First-principles data

formula; space group; system; method; remark; result
NbVW2; Cm; -; DFT-PBE; -; "density of states N(E) averaged over approximately EF ± 0.4 eV 0.791 states/eV per atom; polycrystalline shear modulus in the Voigt-Reuss-Hill approximation 73.43 GPa; Young's modulus E in the Hill approximation 199.6 GPa; highest zone-center phonon frequency of the computed cell 274.7 cm⁻¹; total energy minus that of the P2/m configuration in which 50% of pairs are unlike -1.081 meV per atom; VRH Poisson's ratio 0.359"
NbMoS3Se; P3m1; under 6 GPa; PBE+D3(BJ); doubtful; density of states N(E) averaged over approximately EF ± 0.4 eV 0.358 states/eV per atom
Mo2V2S7Te; P3m1; ε_biax = +1% in the (0001) plane; PBE+D3(BJ); -; "density of states N(E) averaged over approximately EF ± 0.4 eV 0.360 states/eV per atom; spin polarisation near the Fermi level -26.35 %; largest local spin magnetic moment μ_spin 0.767 μB; ΔE vs. the undeformed cell 2.347 meV per atom; average of the two in-plane principal stresses (tension taken as positive) 2.228 GPa"
ordered W0.75Mo0.25Te2; Pm; under 2 GPa; DFT (LDA); -; density of states N(E) averaged over approximately EF ± 0.4 eV 0.292 states/eV per atom
Ba3HfPb2O9; P4/mmm; -; DFT-PBE; doubtful; density of states N(E) averaged over approximately EF ± 0.4 eV 0.078 states/eV per atom
Cu6Sn5; C2/c; -; WC; -; density of states N(E) averaged over approximately EF ± 0.4 eV 0.326 states/eV per atom
alpha-titanium aluminum carbide 312; -; -; RPBE; -; density of states N(E) averaged over approximately EF ± 0.4 eV 0.318 states/eV per atom
Nb3ZrO8; I-42m; -; DFT-PBE; doubtful: the cell's symmetry or starting geometry may have kept it from a lower structure; density of states N(E) averaged over approximately EF ± 0.4 eV 0.733 states/eV per atom
Co6TiSiGe5; P6mm; +0.75% uniaxial strain along [0001]; DFT (LDA); -; "density of states N(E) averaged over approximately EF ± 0.4 eV 0.802 states/eV per atom; largest local spin magnetic moment μ_spin 0.000 μB"
GeSiCSn; P3m1; under 16 GPa; DFT-PBE; -; density of states N(E) averaged over approximately EF ± 0.4 eV 0.235 states/eV per atom
InB5N5P; P3m1; -; DFT (LDA); -; density of states N(E) averaged over approximately EF ± 0.4 eV 0.276 states/eV per atom
TiNb3O8; Immm; at 16 GPa; DFT-r2SCAN; -; density of states N(E) averaged over approximately EF ± 0.4 eV 0.322 states/eV per atom
HfZrTaNbS8; P2/m; -; DFT (LDA); doubtful; density of states N(E) averaged over approximately EF ± 0.4 eV 0.372 states/eV per atom
MnFePd; Cm; -; DFT-PBE; -; "density of states N(E) averaged over approximately EF ± 0.4 eV 1.242 states/eV per atom; largest local spin magnetic moment μ_spin 2.767 μB"
CuAl5; P-3m1; -3% uniaxial strain parallel to [0001]; DFT-PBEsol; -; "density of states N(E) averaged over approximately EF ± 0.4 eV 0.353 states/eV per atom; ΔE vs. the undeformed cell 3.710 meV per atom; applied uniaxial stress (σ > 0 for tension) -1.592 GPa"
Ta3Ti2V2C7; R-3m; -; DFT-r2SCAN; -; density of states N(E) averaged over approximately EF ± 0.4 eV 0.336 states/eV per atom
MnVO4; Cmcm; -1.5% uniaxial strain parallel to [100]; DFT (LDA); -; "density of states N(E) averaged over approximately EF ± 0.4 eV 0.425 states/eV per atom; spin polarisation near the Fermi level -74.84 %; largest local spin magnetic moment μ_spin 1.927 μB; ΔE vs. the undeformed cell 1.394 meV per atom; applied uniaxial stress (σ > 0 for tension) -2.676 GPa"
In4YSb3N8; P3m1; -; revTPSS; -; density of states N(E) averaged over approximately EF ± 0.4 eV 0.160 states/eV per atom
cubic ferroferric oxide; -; (001) in-plane biaxial strain of +2.4%, no out-of-plane cell relaxation; DFT-PBE; "not the ground state; doubtful"; "density of states N(E) averaged over approximately EF ± 0.4 eV 0.873 states/eV per atom; spin polarisation near the Fermi level -43.55 %"
Co2Pd3Si10; I4/mmm; ε_biax = -0.8% in the (001) plane; DFT-PBEsol; -; "density of states N(E) averaged over approximately EF ± 0.4 eV 0.270 states/eV per atom; ΔE vs. the undeformed cell 0.624 meV per atom; average of the two in-plane principal stresses (tension taken as positive) -0.891 GPa"
RuIr2NbO8; Cmm2; +1.6% uniaxial strain along [001]; DFT-PBE; -; "density of states N(E) averaged over approximately EF ± 0.4 eV 0.424 states/eV per atom; spin polarisation near the Fermi level -3.18 %; largest local spin magnetic moment μ_spin 0.389 μB; ΔE vs. the undeformed cell 2.283 meV per atom; applied uniaxial stress (σ > 0 for tension) 4.334 GPa"
CrMoN2; Cm; ε_biax = +1.2% in the (100) plane; SCAN; doubtful: the cells may differ in a second way, such as a distortion that only some of them made, so their differences needn't come from the stated change; density of states N(E) averaged over approximately EF ± 0.4 eV 0.492 states/eV per atom
corundum-type vanadium(III) oxide; -; spin polarisation off; DFT-r2SCAN; doubtful; density of states N(E) averaged over approximately EF ± 0.4 eV 0.954 states/eV per atom
Sr3Co2O5Br2; I4/mmm; -; DFT-PBEsol; doubtful; "density of states N(E) averaged over approximately EF ± 0.4 eV 0.570 states/eV per atom; largest local spin magnetic moment μ_spin 1.494 μB"